Simulation summary

r²SCAN+rVV10 predicts that wurtzite-structure Al$_{0.67}$Sc$_{0.33}$N with 8.33% of its cation sites occupied by Y (zero external stress, random alloy modelled by one Al$_{28}$Sc$_{16}$Y$_{4}$N$_{48}$ SQS, no domain walls) (remark: not checked against measurements) has a piezoelectric constant e33 of 2.60 C/m², a piezoelectric constant e31 of -0.74 C/m², a piezoelectric constant e15 of -0.28 C/m² and a piezoelectric constant e31,f of a clamped film of -2.51 C/m². LAK on r²SCAN geometries gives an O atom (bonded to 2 Ga and 1 Zn; 3.06 Å from the defect) at an O vacancy holding two H (charge 0; as two H on metals; the missing O was bonded to 3 Ga; nearest metals Ga at 1.6 Å, Ga at 2.2 Å, Ga at 3.1 Å, Zn at 3.2 Å and Ga at 3.3 Å) in amorphous gallium zinc oxide with an atomic Ga:Zn ratio of 2:1 (remark: such values missed their lab check; a learned potential made the glass; the sign means little, as η is near 1) a quadrupole coupling C_Q of ¹⁷O of 5.03 MHz. rev-vdW-DF2//r²SCAN+rVV10 gives the etch step (*Si)2(*SiI)SiI + I(g) → (*Si)2SiI2 + *SiI• (I• breaking the Si-Si dimer bond) on Si(100)-(2×1) passivated with one I per dimer atom (two per dimer) (in-plane supercell area: 1.18 nm2) (remark: r2SCAN+rVV10 missed its lab check on barriers; a higher saddle may lie on the way; includes the strain of a crowded layer; semilocal DFT tends to lower or remove radicals' barriers; the saddle may be that of another motion) an activation barrier (from the adsorbed state) of 1.47 eV. RPBE on rescaled r²SCAN geometries predicts that a freestanding [110]-oriented nanowire, 1.83 nm in diameter, of RhAl (rhodium aluminide) (Pm$\bar{3}$m) (84 atoms/cell, cell formula Al$_{42}$Rh$_{42}$) (remark: this method missed its lab check on elements' work functions) has a work function of 4.07 eV. DFT (r2SCAN) predicts that I-doped ZnO (P63mc, 2.78% of O sites substituted, 1.2×10²¹ cm⁻³) (periodically repeated neutral dopants, lattice constants fixed at the undoped r2SCAN values, no SOC) (remark: not checked against measurements) has a dopant scattering potential for electrons (rms matrix element times cell volume, between states 0.60 Å⁻¹ apart and 1.05 eV from the band edge) of 77 eV Å³. rev-vdW-DF2 predicts that surface-bound SiI$_{4}$ on silicon-terminated TaSi$_{2}$(10$\bar{1}$2) (remark: some starts fell apart, so it may be short-lived) has a shortest bond from adsorbate I to surface Ta of 3.01 Å, a shortest bond from adsorbate I to surface Si of 3.09 Å and a longest I-Si bond length within the adsorbate of 2.59 Å. CCSD(T)//ωB97X-D3(BJ) predicts that the formation of the IrH$_{2}$⁺/H⁻ ion pair in electron collisions with free IrH$_{3}$ molecules (remark: not checked against measurements) has a thermochemical threshold energy at 0 K of 11.28 eV. RPBE//rev-vdW-DF2 gives the decomposition of surface-bound BH$_{2}$F to surface-bound BHF and hydrogen adatom on Rh(211) (remark: not checked against measurements) a reaction energy (each species adsorbed separately) of 0.48 eV. DFT (r2SCAN) predicts that an O atom (bonded to 1 In, 1 Ga and 1 Zn; 2.21 Å from the defect) at interstitial H (charge -1; as a hydroxyl; nearest metals Zn at 2.4 Å, Zn at 2.5 Å, Ga at 2.5 Å, Zn at 2.8 Å and In at 3.1 Å) in amorphous indium gallium zinc oxide with an atomic ratio of In:Ga:Zn = 1:3:2 (remark: not checked against measurements; a learned potential made the glass; metals trap two of the electrons, and in HSE06 such forms are almost never as stable as charge +1; includes a lasting rearrangement of the glass; without the cell's charged background, about 0.2 eV higher per unit of positive charge; with the core hole its sign may differ) has an initial-state O 1s binding-energy shift (relative to its element's mean in the defect-free film) of -0.34 eV and an initial-state O 1s binding-energy shift (relative to the same atom without the defect) of -0.07 eV. B3LYP-D4/C-PCM gives the aqueous cleavage of the Ge-Ge bond of GeH2(GeH3)-GeH3 (a cluster model of germanium) by F⁻ with NH4⁺ (1 M pre-complexed etchant, +3 explicit H2O, direct reaction, no adduct formed) (remark: this method missed its lab check; ωB97M-V's barriers for Ge and SiGe are far above those from measured etch rates) a Gibbs energy rise at 25 °C (between the two points that set ωB97M-V's barrier) of 161.7 kJ/mol. ωB97M-V//ωB97X-D3(BJ) gives the reactant complex of the gas-phase abstraction Rh(acac)(cod) + OH → Rh(CH3C(O)CHC(CH2)O)(cod) + H2O (doublet; acac: acetylacetonate, cod: 1,5-cyclooctadiene) (remark: not checked against measurements) an enthalpy at 298 K relative to the separated reactants of -139.0 kJ/mol. HSE06 on r²SCAN+rVV10 geometries gives a Pca2_1 ZrO$_{2}$ (011) slab in vacuum (8 cation layers) (polarization axis c, -1.5% applied biaxial strain, 1 OH⁻ bound to the positively poled surface and as many H⁺ to the negatively poled one per 37 Å² cell) (remark: not checked against measurements; sensitive to the arrangement of H; the k-mesh can miss a band edge) an ionisation energy (polarization's positive face) of 7.64 eV, an ionisation energy (polarization's negative face) of 6.59 eV, an electron affinity (polarization's positive face) of 2.66 eV, an electron affinity (polarization's negative face) of 1.61 eV and a calculated band gap (counting any surface states) of 4.97 eV. LAK on r²SCAN geometries gives an In atom (neighbours O at 2.04, 2.05, 2.12, 2.22 and 2.30 Å; nearest metal Ga at 2.89 Å; 3.99 Å from the defect) at an O vacancy holding one H (charge 0; as H on metal; the missing O was bonded to 2 In and 1 Ga; nearest metals Ga at 1.8 Å, In at 2.0 Å, In at 3.0 Å, Zn at 3.1 Å and In at 3.8 Å) in amorphous InGaZnO4 of low density (4.75 g/cm³) (remark: a learned potential made the glass; this form is never the stable one in HSE06) a net s spin on the atom (in its PAW sphere) of -0.001 electrons, a net p spin on the atom (in its PAW sphere) of -0.001 electrons and a net d spin on the atom (in its PAW sphere) of 0.000 electrons. HSE06+rVV10 on r²SCAN+rVV10 geometries gives one Cu atom on free-standing monolayer 1H-MoS2 with a vacancy of one Mo and all its six S neighbours (where it lands, in a periodic sheet of 74 atoms) a highest filled level relative to the vacuum (on the atom's side) of -6.05 eV and a lowest empty level relative to the vacuum (on the atom's side) of -5.56 eV. harmonic transition-state theory on r²SCAN+rVV10//rev-vdW-DF2 gives CH$_{3}$CHCH$_{2}$* -> CH$_{3}$CCH$_{2}$* + H* on δ-Ni$_{2}$Si(100) with Ni termination, in the b < a < c setting (remark: the same calculation in rev-vdW-DF2 missed its lab check on barriers) a log10 of the forward rate constant in s⁻¹ (200 °C) of 3.9, a log10 of the forward rate constant in s⁻¹ (300 °C) of 5.4, a log10 of the forward rate constant in s⁻¹ (400 °C) of 6.5, a log10 of the backward rate constant in s⁻¹ (300 °C, per site at unit coverages) of 9.6 and a log10 of the reaction probability per collision from the gas (300 °C) of 0.0. DFT-PBEsol predicts that Si-doped polar orthorhombic Hf$_{0.5}$Zr$_{0.5}$O$_{2}$ (Pca2₁) with Si on 6.25% of cation sites (biaxially strained (-1%) (111) film, one Hf$_{15}$Zr$_{15}$Si$_{2}$O$_{64}$ special quasi-random supercell, monodomain state, direction 1 the long axis and direction 3 the polar axis, with P measured from fluorite) (remark: not checked against measurements) has a piezoelectric constant e33 of -2.03 C/m², a piezoelectric constant e31 of -2.15 C/m², a piezoelectric constant e32 of -1.80 C/m², a piezoelectric constant e15 of -0.44 C/m² and a piezoelectric constant e24 of 0.95 C/m².